compound; space group; system; functional; result
YNi4Au; #216; spin-unpolarized; r²SCAN; volume 14 Å³ per atom
YPdAl2; #63; -; r²SCAN; "density 5.44 g/cm³; energy above competing phases -9 meV/atom; cohesive energy 4.69 eV/atom; states at Fermi level 0.41 per eV per atom"
Sr4IrO7; P-421m; -; r²SCAN; formation energy -2.0 eV per atom
LuTa3B6; #38; -; PBE; "density 12.39 g/cm³; energy above competing phases -28 meV/atom; cohesive energy 7.38 eV/atom; states at Fermi level 0.13 per eV per atom"
Li3TlO2; #164; -; r2SCANh; net magnetic moment 0.0 μB per atom
TiFeNiGa; #216; -; r²SCAN; formation energy -0.4 eV per atom
NaRuTeO6; R3; -; r²SCAN; volume 12 Å³ per atom
Na2SO3; P-3; -; HSE06; computed band gap 6.5 eV
BiScSe3; #12; -; r2SCAN+rVV10; net magnetic moment 0.0 μB per atom
Ba2CuNiO4; #121; -; PBE; volume 15 Å³ per atom
InCrF3; #140; -; r2SCAN+U; volume 15 Å³ per atom
delafossite silver chromium dioxide; -; -; r2SCAN+U; "shear modulus 50 GPa; Young's modulus 136 GPa"
LiLa(CO3)2; #15; -; r2SCAN+rVV10; "shear modulus 37 GPa; Young's modulus 99 GPa"
Ca2Be7N6; R3; -; r²SCAN; formation energy -1.2 eV per atom
CdHfF6; #225; -; HSE06; net magnetic moment 0.0 μB per atom
LaNiGa; #62; -; r²SCAN; formation energy -0.6 eV per atom
Ta2NiTe3; #12; -; r2SCAN+rVV10; formation energy -0.4 eV per atom
wurtzite carborundum; -; -; PBE; net magnetic moment 0.0 μB per atom
Ba5OTe4; P4/nmm; -; r²SCAN; volume 40 Å³ per atom
Ca3Co3Fe2O12; #230; -; r2SCAN+U; net magnetic moment 0.2 μB per atom
CrI2; Pbcn; -; r2SCAN+rVV10; net magnetic moment 1.3 μB per atom
ScIr3B2; P6/mmm; -; PBE; "largest atomic moment 0.23 μB; magnetisation 0.05 T; size of the spin polarisation at Fermi level 23 %; lead of parallel spins over the best other order 8 meV per magnetic atom"
K9Cu2As4; #166; -; PBE; formation energy -0.3 eV per atom
Si; P21/m; -; r²SCAN; formation energy 0.1 eV per atom
Be2ScF7; #12; -; r2SCAN, on the structure from r2SCAN, of the electrons alone; "refractive index in r2SCAN 1.299; birefringence in r2SCAN 0.034"
TiPO3F3; #29; -; r2SCAN+rVV10; bulk modulus 20 GPa
La2Ni11Sn6; #166; -; r²SCAN; "density 8.78 g/cm³; energy above competing phases 170 meV/atom; cohesive energy 4.33 eV/atom; states at Fermi level 0.64 per eV per atom"
TlBiF4; #166; -; r²SCAN; "density 7.39 g/cm³; energy above competing phases 40 meV/atom; cohesive energy 3.67 eV/atom"
Sc3Fe5B2; #127; -; a learned potential, on a structure that the potential relaxed and DFT didn't; "volume by a learned potential, on a structure that it relaxed and DFT didn't 12.62 Å³ per atom; formation energy by a learned potential, on a structure that it relaxed and DFT didn't -0.206 eV per atom; energy above rivals by a learned potential, on a structure that it relaxed and DFT didn't 184 meV per atom"
FeCo3; P63/mmc; -; r²SCAN; "density 8.75 g/cm³; energy above competing phases 169 meV/atom; cohesive energy 4.65 eV/atom; states at Fermi level 1.16 per eV per atom"
Pt2GaI7; #80; -; HSE06; computed band gap 1.7 eV
KCoS2; #15; -; r²SCAN; net magnetic moment 0.1 μB per atom